Simulation summary

- Ru(0001), with a quarter layer of O in hcp hollows (2×2) versus amorphous SiO2 with 4.1 OH per nm², initial uptake of MoOCl4 with no inhibitor, precursor at 10 Pa: transition-state theory on optB88-vdW//r2SCAN+rVV10 (no better than guessing on published processes) (remark: r2SCAN+rVV10 missed its lab check on sticking probabilities; first steps on ideal surfaces, not a film's selectivity; one patch of a glass that a learned potential made; the slab has a lower form; this approach missed its lab check on selectivity; uptake on O-covered Ru may be too high) log10 of the uptake rate on O-covered Ru over that on SiO2 (250 °C) 1.1, log10 of the uptake rate on O-covered Ru over that on SiO2 (400 °C) 1.9, log10 of the uptake rate on O-covered Ru over that on SiO2 (550 °C) 2.4